{"formula": "Ti2Ni2GeSi", "sg": "#115", "xc": "r2SCAN", "ΔHf [eV atom⁻¹]": -0.78}
{"formula": "NaMg3InTe5", "sg": "#20", "xc": "r²SCAN+rVV10", "total magnetic moment per atom [μB/atom]": 0.00}
{"formula": "strontium hexafluorozirconate", "sg": "#67", "case": "gap: HSE06, wavelength: 589, thickness: 500", "xc": "r²SCAN with independent particles and HSE06's gap, where absorption reaches 1 per μm", "photon energy at which the absorption coefficient reaches 1 μm⁻¹ [eV]": 8.89}
{"formula": "NaSb", "sg": "#19", "xc": "HSE06", "calculated Eg (direct) [eV]": 0.91, "calculated Eg (with SOC) [eV]": 0.77, "crystallographic density Dx [g/cm^3]": 3.91, "E_hull (compound itself excluded from the hull) [meV per atom]": 10, "measured": "NaSb (monoclinic, P21/c): band gap = 0.8 eV (approximate), density = 4.03 g/cm³ (calculated density)"}